{"formula": "clean Si(001)-2×1", "case": "reaction SiH4(g) → SiH3* + H* (dissociative adsorption; SiH3 goes to the Ge atom and H to the Si atom) at the two atoms of one dimer (bare Si and bare Ge), 2.36 nm² cell", "xc": "r²SCAN+rVV10", "length of the newly formed Si-Ge bond in the product [angstrom]": 2.37, "length of the newly formed H-Si bond in the product [angstrom]": 1.49}